DFT results

Q: What does DFT (r2SCAN) give for a (10-10)-cut slab of Ge1 In2 La3 (thickness ≈ 9 Å, indices referred to the ordered cell, Ga substituted for the outermost In)?
A: The calculated bandgap is 0.00 eV.